Calculated properties

Compound & Symmetry & System & Method & Remark & Result \\
\hline
HfSeTe & P3m1, No. 156 & - & r2SCAN+rVV10 & - & near-Fermi-level density of states (DOS, window half-width ≈ 0.2 eV) 0.140 states/eV per atom \\
GaBAs2 & R3m & on the lattice of GaBP2 & GGA-PBE & without LO-TO splitting & highest-frequency Γ mode without LO–TO splitting 711 cm-1 \\
K$_2$S$_2$O$_4$ClF & Pm, No. 6 & -1% uniaxial strain along [100] & SevenNet-l3i5 (machine-learned potential) & - & strain energy E$_s$ 0.110 meV/atom; uniaxial stress σ (positive in tension) -0.165 GPa \\
CaBe2As2 & P-3m1 & +2% uniaxial strain along [0001] & HSE06@PBE & - & theoretical min. direct gap 1.978 eV \\
Na3SbAs2Cl2 & Fmm2 & at 3 GPa & WC & - & theoretical bandgap 0.0 eV \\
CrSe$_2$ (chromium diselenide) & - & 2D slab & GGA-PBEsol & not the ground state & ΔE$_f$ -0.4 eV atom⁻¹ \\
Sr$_2$TiSnO$_6$ & P4/mmm, No. 123 & at 8 GPa & GGA-PBE & - & theoretical bandgap 2.1 eV \\
ordered NiSe$_{0.25}$Te$_{0.75}$ & P$\bar{3}$m1, No. 164 & P-3m1 order with 50% unlike pairs & AM05 & doubtful: the average over energy may be far from the value at the Fermi level itself, and can even change the other way & near-Fermi-level density of states (DOS, window half-width ≈ 0.4 eV) 0.674 states/eV per atom \\
ReMoWSe$_9$ & P3m1, No. 156 & - & PET-MAD-S 1.6 (machine-learned potential) & without LO-TO splitting & highest-frequency Γ mode without LO–TO splitting 307 cm-1 \\
ordered Sn$_{0.5}$Si$_{0.5}$O$_2$ & P2, No. 3 & - & GGA-PBEsol & - & length of lattice vector a 5.744 Å; cell parameter along the b axis 5.271 Å; length of lattice vector c 8.400 Å; D$_{calc}$ 4.171 g/cc; ⟨d$_{NN}$⟩ 1.721 Å; conventional unit cell angle β 98.09 ° \\
InBNP & P3m1, No. 156 & at 12 GPa & GGA-PBEsol & without LO-TO splitting & highest-frequency Γ mode without LO–TO splitting 993 cm-1 \\
PbHgSeTe & P63mc & +1.6% biaxial strain in the (0001) plane & PBE+D3(BJ) & - & out-of-plane strain normal to (0001) -1.234 % \\